Simulation summary

| formula | system | theory | remark | result |
|---|---|---|---|---|
| reaction Ir(EtCp)* → Ir* + (EtCp)* on Si-terminated IrSi(011) (axes b < a < c) | - | r2SCAN+rVV10//rev-vdW-DF2 | the same calculation in rev-vdW-DF2 missed its lab check; DFT didn't follow the whole path | transition-state energy relative to the adsorbed reactant 3.17 eV |
| reaction Ni(acac)2* → Ni(CH3C(O)CHC(CH2)O)(acac)* + H* on Ni/Si-terminated NiSi(111) precovered with 2.6 Si per nm² | 1.54 nm² cell, acac: acetylacetonate | optB88-vdW//rev-vdW-DF2 | the same calculation in rev-vdW-DF2 missed its lab check on clean surfaces' barriers | transition-state energy relative to the adsorbed reactant 1.30 eV; transition-state energy relative to the gas-phase reactant -0.54 eV |